one-shot HSE06 on r2SCAN+rVV10 orbitals and geometries predicts that an unsupported 4-cation-layer ZrO2 (-111) slab cleaved from the monoclinic P21/c phase (bare) (remark: this method missed its lab check; the k-mesh can miss a band edge) has an ionisation energy from the bulk band edge (mean of both faces) of 7.89 eV.
r2SCAN+rVV10 predicts that a free-standing (101) slab of polar orthorhombic (Pca21) HfO2 with 12 cation layers (polar axis c, 1×2 cell, with 1 × (O²⁻ added on the positive face and O²⁻ taken off on the negative face) per 73 Å² cell) (remark: the same calculation in HSE06 missed its lab check; the k-mesh can miss a band edge) has an ionization energy (IE) from the bulk VBM at the face with positive polarization charge of 7.26 eV and a depth of the bulk valence band maximum below the vacuum level of the negative polar face of 6.43 eV.
one-shot HSE06 on r2SCAN+rVV10 orbitals and geometries predicts that a free-standing (111) slab of polar orthorhombic (Pca21) Hf0.5Zr0.5O2 with 5 cation layers (polar axis c, Hf and Zr in alternate planes, with 1 × (O replaced by 2 Cl) on each face per 45 Å² cell) (remark: this method missed its lab check; it may have no barrier to the lower form; only metastable; the k-mesh can miss a band edge) has an ionization energy (IE) from the bulk VBM at the face with positive polarization charge of 7.55 eV and a depth of the bulk valence band maximum below the vacuum level of the negative polar face of 9.75 eV.